Simulation summary

MgY₂ (R32, #155), neutral Mg on the Y site (next to 6 Mg and 6 Y), 24-atom cell, Y-rich by LDA (remark: doubtful: it includes the strain energy of another functional's geometry) -> formation enthalpy 0.1 eV
Si5C (P-6m2), neutral Si vacancy (site 4 of 5), 36-atom cell, Si-rich by PET-OMat-S (machine-learned potential) -> formation enthalpy 1.8 eV
GaAlP₂ (P-4m2, #115), neutral native Ga interstitial, 32-atom cell, from the pure elements by GGA-PBEsol (remark: doubtful: it includes the strain energy of another functional's geometry) -> formation enthalpy 3.4 eV
ZrTi₃O₈ (Pm, #6), neutral native Ti interstitial, 24-atom cell, from the pure elements by GGA-PBEsol -> formation enthalpy 0.4 eV
GaAl₂As₃ (P3m1, #156), neutral Ga on the Al site (site 3 of 4), 36-atom cell, from the pure elements by LDA (remark: doubtful: it includes the strain energy of another functional's geometry) -> formation enthalpy 0.4 eV
Ge₇Si (P3m1, #156), neutral F interstitial defect, 32-atom cell, Si-rich by LDA (remark: doubtful: it includes the strain energy of another functional's geometry) -> formation enthalpy -2.7 eV
SnGeSi₂O₈ (Cmm2, #35), neutral vacancy on the O sublattice (next to 1 Ge and 2 Si), 24-atom cell, from the pure elements by r²SCAN (remark: doubtful: it includes the strain energy of another functional's geometry) -> formation enthalpy 5.0 eV
TiS2 (P-3m1), neutral H interstitial, 27-atom cell, S-rich by PET-OMat-S (machine-learned potential) (remark: doubtful: it includes the strain energy of another functional's geometry) -> formation enthalpy 0.3 eV
Y₃Au₃Sb₄ (I-43d, #220), neutral Au on the Sb site, 40-atom cell, from the pure elements by rev-vdW-DF2 (remark: doubtful: it includes the strain energy of another functional's geometry) -> formation enthalpy 1.1 eV
SnGeO₄ (P2/c, #13), neutral vacancy on the O sublattice (next to 2 Ge and 1 Sn), 24-atom cell, from the pure elements by SevenNet-l3i5+D3(BJ) (machine-learned potential) -> formation enthalpy 3.9 eV
InBPSb (R3m, #160), neutral vacancy on the P sublattice, 28-atom cell, from the pure elements by PW91 (remark: doubtful: it includes the strain energy of another functional's geometry) -> formation enthalpy 1.4 eV
InGaSbAs (P3m1, #156), neutral As on the Ga site, 36-atom cell, from the pure elements by MACE-MPA-0 (machine-learned potential) -> formation enthalpy 1.2 eV
GeSi₅ (Cm, #8), neutral O interstitial defect, 36-atom cell, Ge-rich by MACE-MPA-0 (machine-learned potential) -> formation enthalpy -3.3 eV
Zr₂Ta₅C₇ (P-1, #2), neutral vacancy on the C sublattice (site 3 of 4), 28-atom cell, from the pure elements by GGA-PBEsol -> formation enthalpy 0.6 eV
ReNCl₄ (I4, #79), neutral vacancy on the Cl sublattice, 24-atom cell, from the pure elements by r²SCAN (remark: doubtful: it includes the strain energy of another functional's geometry) -> formation enthalpy 1.4 eV
In₂Ga₂P₃Sb (Cmm2, #35), neutral Ga on the Sb site, 32-atom cell, from the pure elements by GGA-PBEsol -> formation enthalpy 1.3 eV
HfZrN₂I₂ (R3m, #160), neutral vacancy on the Zr sublattice, 24-atom cell, from the pure elements by SevenNet-l3i5 (machine-learned potential) (remark: doubtful: it includes the strain energy of another functional's geometry) -> formation enthalpy 7.7 eV
NbW₂SnS₈ (P-6m2, #187), neutral vacancy on the W sublattice, 36-atom cell, from the pure elements by r²SCAN+rVV10 -> formation enthalpy 5.2 eV
Ti₅CN₄ (C2/m, #12), neutral vacancy on the Ti sublattice (next to 2 C and 4 N), 30-atom cell, from the pure elements by r²SCAN+rVV10 (remark: doubtful: it includes the strain energy of another functional's geometry) -> formation enthalpy 4.5 eV
InGaAlP3 (P3m1), neutral Ga-on-P antisite (next to 1 Al and 3 Ga), 24-atom cell, from the pure elements by PET-OMat-S (machine-learned potential) -> formation enthalpy 2.4 eV
TiO₂-II (Pbcn, #60), neutral vacancy on the O sublattice, 24-atom cell, O-rich by MACE-MPA-0 (machine-learned potential) -> formation enthalpy 4.9 eV
LaCuOS (P4/nmm, #129), neutral H interstitial defect, under +1% of biaxial strain in the (001) plane, 32-atom cell, from the pure elements by PET-OMat-S (machine-learned potential) -> formation enthalpy 1.4 eV
Sb3GaSe4Te2, neutral Sb vacancy (site 2 of 3) in a sheet, 20-atom cell, from the pure elements by r²SCAN -> formation enthalpy 1.1 eV
Hf₄SnGeSi₂O₁₆ (P-4m2, #115), neutral vacancy on the O sublattice (site 3 of 4), 24-atom cell, from the pure elements by TPSS (remark: doubtful: it includes the strain energy of another functional's geometry) -> formation enthalpy 3.2 eV
Cd₄ZnS₂Te₃ (Cm, #8), neutral S on the Te site (next to 3 Cd and 1 Zn), 30-atom cell, from the pure elements by optB86b-vdW (remark: doubtful: it includes the strain energy of another functional's geometry) -> formation enthalpy -0.7 eV
Sn₂S₂SeTe (P3m1, #156), neutral S on the Sn site (next to 3 Se and 3 Te), under -0.75% of biaxial strain in the (0001) plane (on the ordered crystal's own axes), 24-atom cell, from the pure elements by MACE-MPA-0 (machine-learned potential) (remark: doubtful: it includes the strain energy of another functional's geometry) -> formation enthalpy 1.6 eV
NiS (P-3m1, #164), neutral vacancy on the Ni sublattice, 36-atom cell, Ni-rich by GGA-PBEsol (remark: doubtful: it includes the strain energy of another functional's geometry) -> formation enthalpy 0.3 eV
Hf₄TaS₆Te₄ (P-3m1, #164), neutral native S interstitial, 45-atom cell, from the pure elements by PET-MAD-S 1.6 (machine-learned potential) (remark: doubtful: it includes the strain energy of another functional's geometry) -> formation enthalpy 3.1 eV
FeCo₂NiB₂ (Cm, #8), neutral Co on the Ni site, 36-atom cell, from the pure elements by r²SCAN (remark: doubtful: it includes the strain energy of another functional's geometry) -> formation enthalpy -0.2 eV
Ga₃Al₂As₄Sb (Cm, #8), neutral vacancy on the Al sublattice (next to 4 As), 30-atom cell, from the pure elements by GGA-PBE -> formation enthalpy 3.3 eV
Zr₄S₂Se₃Te₃ (P3m1, #156), neutral vacancy on the Se sublattice (site 3 of 3), 48-atom cell, from the pure elements by r²SCAN (remark: doubtful: it includes the strain energy of another functional's geometry) -> formation enthalpy 2.4 eV
Hf₃TiO₈ (I-42m, #121), neutral vacancy on the Hf sublattice (8-fold site), 24-atom cell, from the pure elements by SevenNet-l3i5 (machine-learned potential) -> formation enthalpy 16.2 eV